compound	space group	case	functional	remark	Seebeck coefficient at 600 K (doping 1e+18 per cm³) [μV/K]	Seebeck coefficient at 600 K (doping 1e+19 per cm³) [μV/K]	Seebeck coefficient at 600 K (doping 1e+20 per cm³) [μV/K]	Seebeck coefficient at 600 K (doping 1e+21 per cm³) [μV/K]
ScBiAg₂Se₄	#10	electron carriers	r²SCAN with spin–orbit coupling	The undoped crystal's own electrons and holes change the coefficient by 10 μV/K or more up to 10¹⁸ per cm³ at 600 K and up to 10¹⁹ at 900 K, and the second set's often at heavier doping and lower temperature too. Those values hang on the gap, and on giving electrons and holes the same relaxation time. r2SCAN usually makes a gap too narrow. HSE06 gives these bands a gap of 0.70 eV	-520	-396	-224	-79
C₂H₅KN₃O₃PS₂	#2	hole carriers	HSE06 with spin–orbit coupling	The holes are so heavy that they may hop rather than move in bands, which the calculation assumes	745	546	347	143